DFT results

Within r2SCAN, the (10-11) facet of FeSrSbO6 (P312) is found to have a surface energy of 0.84 J/m2.
Ca4OF6 (P4_2/nmc) was studied in r2SCAN, where its lattice thermal conductivity along a at 300 K by the Boltzmann equation in r2SCAN equals 5.83 W/(m K), its lattice thermal conductivity along b at 300 K by the Boltzmann equation in r2SCAN equals 5.83 W/(m K), its lattice thermal conductivity along c at 300 K by the Boltzmann equation in r2SCAN equals 5.69 W/(m K), its free path beyond which half of the heat is carried at 300 K by the Boltzmann equation in r2SCAN equals 19.4 nm, its mean lattice thermal conductivity with one isotope of each element at 300 K by the Boltzmann equation in r2SCAN equals 5.82 W/(m K) and its share of the heat-carrying phonons' scattering that is by four-phonon collisions at 300 K by the Boltzmann equation in r2SCAN equals 8.8 %.
Within Boltzmann equation in r²SCAN, with Sb's mass set to 24.3, wurtzite-derived Mg2SbN3 (Cmc2_1) (temperature: 300, mass of: Sb, mass: 24.3) is found to have a mean lattice thermal conductivity at 300 K by the Boltzmann equation in r2SCAN, with one element's mass changed of 63.40 W/(m K), a lattice thermal conductivity in its best direction at 300 K by the Boltzmann equation in r2SCAN, with one element's mass changed of 71.01 W/(m K), a lattice thermal conductivity in its worst direction at 300 K by the Boltzmann equation in r2SCAN, with one element's mass changed of 56.32 W/(m K), a ratio of the best direction's lattice thermal conductivity to the worst's at 300 K by the Boltzmann equation in r2SCAN, with one element's mass changed of 1.26, a mean lattice thermal conductivity with one isotope of each element at 300 K by the Boltzmann equation in r2SCAN, with one element's mass changed of 67.62 W/(m K) and a mean width of the phonons, as a share of their frequency, at 300 K by the Boltzmann equation in r2SCAN, with one element's mass changed of 0.42 %.
Within r2SCAN, the (011) facet of HgLa3O (Imma) is found to have a surface energy of 0.96 J/m2.